r2SCAN with HSE06 band edges predicts that a N dopant on an As site in B6As [R-3m] has a (-/0) level relative to the valence band maximum of 2.41 eV, a (-/0) level's depth below the conduction band minimum of 0.99 eV, a (2-/-) level relative to the valence band maximum of 3.29 eV and a (2-/-) level's depth below the conduction band minimum of 0.12 eV.